optB88-vdW predicts that the neutral Mo self-interstitial (Mo(i)) in tantalum tungsten molybdenum selenide (TaWMo2Se8) in Cm (simulation box of 24 atoms) (remark: doubtful: the cells may differ in a second way, such as a distortion that only some of them made, so their differences needn't come from the stated change) has a density of states N(E) averaged over approximately EF ± 0.4 eV of 0.258 states/eV per atom.
DFT (LDA) predicts that a sheet of PbAt2 in R-3m (2 layers) has a conduction band minimum below the vacuum level of 4.3 eV.
hybrid DFT (HSE06) gives a (010)-oriented surface of PdPtTe2Se2 in P21/c (6.5 Å thick layer) a calculated energy band gap of 0.6 eV.
HSE12s gives a (110)-oriented surface of ordered In0.5Ga0.5Bi in C2/m (12.8 Å thick layer) a calculated energy band gap of 0.0 eV.